Calculated properties

ThTlTe2Cl [P-1]
functional: B3PW91
theoretical largest Eg near the Fermi energy: 2.558 eV
theoretical E_gap (HOMO-LUMO): 2.558 eV